Formula & Symmetry & Method & Result \\
\hline
orthorhombic K2MgO4Ti(101) slab & Pca21, orthorhombic & r2SCAN+rVV10 & surface formation energy 0.85 J m-2 \\
monoclinic CuS2Sc(30-1) slab & C2/m, monoclinic & DFT-r2SCAN & surface formation energy 0.46 J m-2 \\
monoclinic N2O3Zr3 & C2, monoclinic & DFT-r2SCAN & magnetic moment per atom 0.00 μB/atom \\
triclinic Cu15Ga15SrTe32Zn & P1, triclinic & HSEsol & calculated electronic band gap 1.37 eV \\